{"formula": "(V_O + Cl) complex near the interface of an amorphous Al₂O₃ layer on ZnO(112̄0)", "case": "0.5 Å into the a-Al₂O₃ from interface 1", "xc": "HSE06 hybrid DFT", "remark": "one site in one model; shallow levels aren't counted", "stable charge state for E_F from E_V to E_C in ZnO [e]": 1}